DFT results

We ran LDA on C₈H₂Cl₄O₄ (space group C2/m) (at 4.5 gigapascals) (remark: doubtful) and found that its me* is 2.14 m_0. When AlGaS2 (space group Cm) is calculated with r²SCAN+D3(BJ) (remark: doubtful), the me* is 0.48 m_0. When Mg₃Zn₃S₄Se₂ (space group P3m1) (+1% uniaxial strain parallel to [11̄00]) is calculated with HSE06, the me* is 0.21 m_0. We ran rev-vdW-DF2 on HfSn₂SSe₅ (space group P3m1) (-0.75% uniaxial strain parallel to [11̄00]) (remark: doubtful) and found that its me* is 0.39 m_0.